orthorhombic Y₃InGa₃AlN₈ (space group C222) by PBEsol (remark: doubtful: the cell and its end members may not have kept one structure) => alloy formation enthalpy from the C222 parent compounds Y₃In₄AlN₈ and Y₃Ga₄AlN₈ -0.481 meV per atom